r2SCAN run on Ge diffusion along the coincidence interface of Cu(111) with N-terminated WC-type TaN(0001), matched at 4:3 surface cells, rotated by 30°, TaN strained by -0.6% and -0.6% (remark: this method missed its lab check; an idealized interface) finished: energy of the substitutional Ge above the most stable state of Ge there = 0.00 eV, energy of the pair of substitutional Ge and a vacancy on Cu sites above the most stable state of Ge there = 0.25 eV